First-principles data

DFT (r2SCAN) predicts that WAl4 (space group Cm) has an average QTAIM atomic volume of W of 37.1 Å3 and an average QTAIM atomic volume of Al of 10.5 Å3.
DFT (r2SCAN) gives Mn2Pd3Cu2 (space group C2/m) a ρλ product along the least favorable axis of 22.6 ×10⁻¹⁶ Ω m².
DFT (r2SCAN) gives AgNb3S6 (space group P63/mcm) a real part of the relative permittivity at 633 nm of 11 and an imaginary part of the dielectric constant at a wavelength of 633 nm of 1.8.
r²SCAN+U gives K2CoBr2F2 (space group C2/m) a volume per atom of 22.7 Å³ per atom.
DFT (r2SCAN) predicts that LiLaNp2O8 (space group Cmmm) has a theoretical E_gap of 1.53 eV.
r²SCAN+U gives SrCo3(P2O7)2 (space group P21/c) a per-atom electron population of the occupied Co(3d) states of 7.2, a cobalt 3d band centre (filled states only, valence band top at zero) of -2.33 eV, a per-atom electron population of the occupied P(3p) states of 1.1, a phosphorus 3p band centre (filled states only, valence band top at zero) of -6.09 eV, a per-atom electron population of the occupied O(2p) states of 5.1 and an oxygen 2p band centre (filled states only, valence band top at zero) of -3.75 eV.
DFT (r2SCAN) predicts that Sc3Ru3SiAs2 (space group P-62m) has a N(E_F) of 0.26 per eV per atom.
hybrid DFT (HSE06) gives ordered Ba0.8Sr0.2S (space group Immm) a theoretical minimum direct band gap of 3.23 eV and a theoretical electronic band gap E_g with SOC included of 3.11 eV.
DFT (r2SCAN) gives LaTiO3Br (space group C2/m) a Ti NQCC (absolute value) of 36.3 MHz, a highest NQR transition frequency for Ti of 7.73 MHz, a principal EFG component V_zz at the Br site of -3.49 ×10²¹ V/m², a η of the EFG at Br of 0.85, a Br NQCC (absolute value) of 26.1 MHz and a highest NQR transition frequency for Br of 14.5 MHz.
DFT (r2SCAN) gives V6InSb (space group Pm-3) an ε_2 at 3 eV excluding the intraband (Drude) term of 20 and an ε_2 at 5 eV excluding the intraband (Drude) term of 7.7.
hybrid DFT (HSE06) predicts that SeS (space group P1) has a theoretical E_gap of 2.22 eV.
DFT (r2SCAN) gives Zr3SnCN (space group P-3m1) a theoretical E_gap of 0.00 eV.